Crystal  Symmetry  Method  net magnetization [μB/atom]
Lu6IrO12  R-3  r2SCAN  0.00